Computed values

compound & method & N(E) within ~0.2 eV of EF [states/eV per atom] & Fermi velocity averaged over the Fermi surface [10⁵ m/s] \\
\hline
B19 IrMo & WC & 0.679 & 5.423 \\